First-principles data

DFT-r2SCAN run on ZnPd7Mn13 (#44) finished: maximum atomic magnetic moment μ_max = 3.97 Bohr magnetons, saturation magnetic polarisation Js = 0.15 T, spin polarization ratio at the Fermi energy (absolute value) = 3 %, lowest energy among non-FM spin configurations, referenced to FM = -242 meV per magnetic atom
DFT-r2SCAN run on ordered MgAl2Se3.5S0.5 (#160) finished: modulus of rigidity (G) = 16 GPa, tensile modulus = 40 GPa